Relaxed structures from a DFT study of an O vacancy near the interface of HfO2 on GaN(0001)

They can include metastable forms and reference structures, such as a clean host or a free molecule. Learned potentials proposed many of the starting structures, and made any amorphous part.

A reaction's end (Ga75H4Hf36N75O72), relaxed in HSE06:
262
Lattice="11.4785 0 0 -0.4415 11.47 0 0.3635 -0.1144 23.3649" pbc="T T T"
N 6.719 0.421 0.089
N 8.946 2.598 0.081
N 5.78 3.374 0.079
N 2.565 3.977 0.11
N 10.974 4.72 0.15
N 4.888 6.386 0.124
N 10.247 7.872 0.102
N 0.989 10.252 0.117
N 0.571 1.588 0.185
N 1.833 7.023 0.155
N 6.996 8.635 0.212
N 4.161 9.344 0.221
N 8.006 5.637 0.277
N 9.328 10.924 0.337
N 3.663 0.978 0.364
Ga 4.373 4.566 0.722
Ga 0.551 8.429 0.713
Ga 8.815 9.076 0.736
Ga 8.483 0.842 0.796
Ga 10.728 2.907 0.822
Ga 7.548 3.786 0.784
Ga 1.258 5.256 0.808
Ga 9.832 6.106 0.832
Ga 2.792 10.595 0.771
Ga 5.389 1.624 0.875
Ga 2.244 2.201 0.901
Ga 3.552 7.606 0.903
Ga 5.837 10.077 0.851
Ga 6.63 6.859 0.951
Ga -0.337 11.385 0.993
N 4.443 4.57 2.722
N 0.512 8.389 2.715
N 8.882 9.132 2.734
N 8.468 0.759 2.76
N 5.378 1.538 2.808
N 2.268 2.256 2.835
N 10.676 2.999 2.79
N 7.575 3.812 2.757
N 1.356 5.312 2.768
N 9.777 6.097 2.784
N 3.576 7.617 2.827
N 5.825 9.973 2.803
N 2.728 10.665 2.764
N 6.665 6.851 2.854
N -0.375 11.413 2.888
Ga 6.712 0.271 3.436
Ga 3.607 0.977 3.414
Ga 8.902 2.533 3.417
Ga 5.798 3.332 3.4
Ga 2.695 4.056 3.413
Ga 11.083 4.796 3.42
Ga 8.021 5.583 3.438
Ga 4.887 6.329 3.435
Ga 1.794 7.099 3.408
Ga 10.223 7.888 3.392
Ga 7.13 8.661 3.418
Ga 4.055 9.416 3.41
Ga 0.98 10.137 3.433
Ga 9.31 10.91 3.421
Ga 0.503 1.746 3.469
N 6.705 0.236 5.378
N 3.602 0.987 5.365
N 0.498 1.758 5.406
N 8.902 2.523 5.378
N 5.809 3.307 5.356
N 2.704 4.059 5.373
N 11.091 4.81 5.38
N 8.016 5.585 5.39
N 4.911 6.347 5.38
N 1.812 7.102 5.372
N 10.217 7.876 5.362
N 7.132 8.642 5.372
N 4.047 9.399 5.367
N 0.953 10.155 5.387
N 9.326 10.923 5.376
Ga 8.466 0.739 6.027
Ga 5.373 1.509 5.974
Ga 2.272 2.263 5.997
Ga 10.66 3.036 6.046
Ga 7.58 3.796 6.011
Ga 4.476 4.565 5.998
Ga 1.37 5.323 6.025
Ga 9.785 6.094 6.028
Ga 6.681 6.863 6.011
Ga 3.58 7.621 6.003
Ga 0.494 8.376 6.022
Ga 8.894 9.143 6.024
Ga 5.81 9.916 6.003
Ga 2.723 10.671 6
Ga 11.096 11.437 6.01
N 5.384 1.491 7.914
N 2.272 2.262 7.943
N 4.49 4.563 7.941
N 2.72 10.672 7.947
N 11.54 -0.013 7.963
N 8.473 0.726 7.982
N 10.671 3.038 8.007
N 7.595 3.787 7.965
N 1.368 5.32 7.995
N 9.784 6.084 7.993
N 6.677 6.866 7.972
N 3.576 7.618 7.966
N 0.488 8.377 7.98
N 8.895 9.146 7.98
N 5.805 9.906 7.951
Ga 3.618 0.998 8.539
Ga 5.813 3.268 8.541
Ga 6.694 0.213 8.582
Ga 0.516 1.762 8.64
Ga 8.918 2.504 8.631
Ga 2.726 4.042 8.551
Ga 8.005 5.587 8.59
Ga 4.906 6.348 8.594
Ga 1.814 7.108 8.611
Ga 10.198 7.87 8.645
Ga 7.128 8.655 8.63
Ga 4.045 9.403 8.591
Ga 0.942 10.18 8.562
Ga 9.357 10.919 8.635
Ga 11.085 4.808 8.697
N 6.702 0.192 10.527
N 3.652 1.003 10.465
N 5.817 3.25 10.47
N 2.762 4.032 10.488
N 7.977 5.583 10.54
N 4.032 9.409 10.548
N 0.941 10.188 10.497
N 0.558 1.771 10.608
N 8.91 2.481 10.603
N 4.88 6.349 10.562
N 1.795 7.106 10.596
N 10.189 7.873 10.601
N 7.116 8.67 10.583
N 9.381 10.92 10.595
N 11.091 4.811 10.704
Ga 8.451 0.664 11.144
Ga 2.367 2.26 11.117
Ga 7.558 3.777 11.052
Ga 4.521 4.522 11.112
Ga 1.449 5.261 11.136
Ga 6.669 6.889 11.139
Ga 0.468 8.442 11.112
Ga 2.709 10.714 11.074
Ga 11.581 -0.021 11.232
Ga 5.404 1.483 11.159
Ga 3.563 7.648 11.181
Ga 9.713 6.106 11.291
Ga 8.882 9.151 11.335
Ga 5.775 9.932 11.251
Ga 10.67 2.99 11.459
O 7.508 3.7 12.937
O 4.784 4.226 12.945
O 2.063 5.27 12.947
H 8.843 9.255 12.89
O 2.514 11.028 12.862
O 5.403 1.26 12.969
O 2.545 2.388 13.021
O 6.395 6.905 12.984
O 0.637 8.631 12.99
O 0.333 0.076 13.109
O 8.321 0.588 13.073
O 9.26 6.282 13.058
O 3.391 7.882 13.069
O 5.655 9.923 13.121
Hf 0.723 1.908 13.947
Hf 8.788 2.453 13.856
Hf 1.546 7.05 13.878
Hf 6.397 5.111 14.069
Hf 3.928 0.838 14.15
Hf 5.131 8.047 14.178
Hf 3.325 4.34 14.333
Hf 1.239 10.195 14.318
O 4.685 6.056 14.611
Hf 6.866 11.071 14.572
O 11.446 6.016 14.682
O 9.167 4.079 14.956
Hf 9.438 6.207 14.981
O 6.808 9.008 14.991
O 1.857 0.817 15.119
O 10.482 1.812 15.218
O 1.464 3.425 15.158
O 3.082 10.493 15.177
O 2.409 5.917 15.421
O 5.593 0.402 15.544
O 7.761 1.766 15.461
O 3.96 2.52 15.462
O 7.449 6.233 15.538
O 1.472 8.291 15.468
O 5.994 4.09 15.76
O -0.149 10.16 15.773
O 8.526 10.762 15.846
O 4.28 8.406 16.109
O 9.68 7.96 16.211
Hf 0.688 4.957 16.309
Hf 10.726 0.192 16.628
Hf 6.004 2.239 16.691
Hf 7.85 8.91 16.666
Hf 9.374 3.16 16.833
O 9.946 5.281 16.858
Hf 4.199 10.409 16.863
Hf 2.973 7.145 16.986
Hf 2.525 2.229 17.054
Hf -0.008 8.594 17.16
O 6.227 10.168 17.162
O 2.43 4.351 17.342
O 4.655 5.882 17.306
Hf 6.681 5.475 17.402
O 0.84 1.212 17.517
O 7.553 3.477 17.532
O 0.711 6.601 17.49
O 11.364 3.596 17.559
O 3.548 0.534 17.717
O 6.934 7.508 17.863
O 2.04 8.901 17.867
O 9.8 1.464 17.958
O 4.426 2.839 18.104
O 10.601 10.216 18.148
O 6.119 0.932 18.34
O 8.187 9.587 18.68
Hf 3.828 4.756 18.789
Hf 10.358 5.645 18.848
O 8.394 5.805 18.842
O 4.403 9.872 18.859
O 3.058 6.727 19.053
O 10.436 7.67 19.11
Hf 11.519 2.271 19.167
O 5.867 4.85 19.232
Hf 6.373 10.579 19.18
O 2.098 2.749 19.305
Hf 4.354 1.159 19.617
O 10.097 3.744 19.634
Hf 7.89 7.603 19.712
Hf 2.846 8.914 19.718
Hf 9.648 10.479 19.938
O 11.409 0.562 20.268
O 8.371 0.179 20.43
O 6.42 8.916 20.435
O 2.329 10.683 20.393
O 5.729 0.077 20.745
O 5.568 2.511 20.69
O 1.363 5.117 20.79
O 3.907 4.707 20.942
O 1.349 7.885 20.86
O 9.033 8.741 20.988
Hf 6.162 4.417 21.141
O 10.07 5.909 21.067
O 3.997 7.913 21.127
O 6.878 6.467 21.18
O 11.148 9.876 21.247
O 2.959 1.485 21.299
O 11.669 2.833 21.282
O 7.943 3.426 21.271
Hf 10.834 7.836 21.304
Hf 2.13 3.341 21.432
Hf 7.112 1.355 21.509
Hf 2.636 6.438 21.456
Hf 1.432 -0.052 21.613
Hf 10.008 3.933 21.67
Hf 5.772 8.025 22.076
H 3.977 0.967 22.712
H 8.268 5.756 22.652
H 9.794 10.803 22.693
